{"compound": "an intermediate of the gas-phase oxidative addition Ru(CO)3 + GeH4 → RuH(GeH3)(CO)3", "system": "singlet, with both the old and the new bonds", "method": "ωB97X-V", "Ru-H distance (additional bond between the two reactants) [Å]": 1.90, "Ru-H Mayer bond order (additional bond between the two reactants)": 0.27, "total Hirshfeld charge on the first reactant's atoms [e]": -0.11}